Formula & Symmetry & measured & Functional & Remark & Result \\
\hline
hexagonal MoNiAs₂ & P6₃/mmc & - & r²SCAN & - & absorption of a small sphere in water (400 to 700 nm) 12 μm²/μm³; absorption of a small sphere in water (700 to 1350 nm) 4.8 μm²/μm³ \\
RbZn4AsP2 & P4/mmm & - & r²SCAN & - & electron density of states mass 0.53 m_e; effective density of conduction states at 300 K 9.6e+18 per cm³; distance to the next conduction band 1.03 eV; hole mass 0.57 m_e; hole density of states mass 2.6 m_e; effective density of valence states at 300 K 1e+20 per cm³ \\
rhombohedral Cs₂AgPu₃O₁₂ & R3̄m & - & HSE & - & computed least direct gap 1.97 eV \\
RbTh2Se6 & Immm & - & r²SCAN+rVV10 & - & states at Fermi level with spin-orbit coupling 0.08 per eV per atom \\
triclinic C₁₀H₁₈AgN₃O₆ & P1̄ & - & r²SCAN+rVV10 & - & volume 8.7 Å³ per atom \\
orthorhombic FrAuPuSe₃ & Cmcm & - & r²SCAN+rVV10 & - & band centre from the valence band top (filled shells, Se 4p) -2.45 eV \\
PrMgSi2 & I41/amd & - & r²SCAN & - & bulk modulus 77 GPa \\
hexagonal Y₅In₄ & P6₃/mcm & - & r²SCAN & - & plasma frequency 1.84 eV; rms Fermi velocity 2.45 ×10⁵ m/s; resistivity times mean free path 39.9 ×10⁻¹⁶ Ω m²; lowest plasma frequency 1.48 eV; highest plasma frequency 2.41 eV; resistivity times mean free path along best axis 24.5 ×10⁻¹⁶ Ω m² \\
tetragonal TaAu & P4/nmm & - & r²SCAN & - & resistivity times mean free path along worst axis 14.6 ×10⁻¹⁶ Ω m² \\
tetragonal LaAcNb₂O₈ & I4̄ & - & r²SCAN & - & electron mass (in the ab plane) 3.1 m_e; electron mass (along c) 9.0 m_e \\
monoclinic NaBa₂Cu₃S₅ & C2/m & - & r²SCAN & - & electron mass (along b) 0.20 m_e; electron mass (at 6° from [101]) 13 m_e \\
cubic ScHfPd₂ & Fm3̄m & - & r²SCAN & - & unscreened plasma energy of free electrons 6.20 eV; lowest plasmon 11.54 eV; plasmonic quality −ε1/ε2 at 633 nm 0.87; sunlight absorbed by an opaque piece 37 %; daylight through a 10 nm film 56 %; mean interband ε2 from 800 to 2500 nm 13 \\
NbVMo & I4mm & - & r²SCAN & - & mean Bader charge (Nb) 0.27 e; mean Bader charge (V) 0.44 e; mean Bader charge (Mo) -0.70 e \\
La2YScSb4 & P2/m & - & r²SCAN+rVV10 & - & field gradient Vzz (Y) -0.36 ×10²¹ V/m²; field gradient's asymmetry (Y) 0.35; field gradient Vzz (Sc) -0.12 ×10²¹ V/m²; field gradient's asymmetry (Sc) 0.63; quadrupole coupling size (Sc) 0.643 MHz; highest NQR line (Sc) 0.132 MHz \\
monoclinic Ba₂MoF₈ & C2/m & - & r²SCAN+U & - & mean Bader charge (Ba) 1.75 e; mean Bader charge (Mo) 2.64 e; mean Bader charge (F) -0.77 e \\
rhombohedral Cs₃Zn₂CoF₉ & R3̄m & - & r²SCAN+U shifted to the HSE06 gap & - & refractive index at 589 nm (across c) 1.56; refractive index at 589 nm (along c) 1.57 \\
orthorhombic BaPtBiAs & Cmcm & - & r²SCAN+rVV10 & - & mean Bader basin volume (Ba) 26.8 Å³; mean Bader basin volume (Pt) 23.2 Å³; mean Bader basin volume (Bi) 37.5 Å³; mean Bader basin volume (As) 19.9 Å³ \\
tetragonal NH₄CrF₄ & P4₂/mbc & - & r²SCAN+U+rVV10 & - & electron effective mass 1.40 electron masses \\
monoclinic Fr₂Tl₃Cl₅ & C2/m & - & r²SCAN + SOC & - & valence spin splitting 0.00 meV; valence spin splitting coefficient α 0.00 eV Å; conduction spin splitting 0.00 meV; conduction spin splitting coefficient α 0.00 eV Å \\
monoclinic Eu₅Ru₂O₁₂ & C2/m & - & r²SCAN & - & bulk modulus 146 GPa \\
tetragonal Mg₂Sb & I4/mmm & - & r²SCAN & - & interband ε2 (3 eV) 22; interband ε2 (5 eV) 7.7 \\
orthorhombic RhAsS & Pca2₁ & RhAsS (phase not stated): band gap = 1.2 eV & HSE & - & computed band gap 1.86 eV \\
orthorhombic LiSr₂BiS₄ & Imma & - & r²SCAN shifted to the HSE06 gap & - & computed onset above band gap 0.08 eV; onset of direct absorption at 10 per μm 3.48 eV; direct absorption at 589 nm 0.00 per μm; efficiency of an ideal solar cell 0.5 μm thick by direct absorption 6.8 % \\
rhombohedral RbTbTe₂ & R3̄m & - & HSE & 4f levels left out & computed least direct gap 2.91 eV; computed band gap with spin-orbit coupling 1.63 eV; computed least direct gap with spin-orbit coupling 2.59 eV \\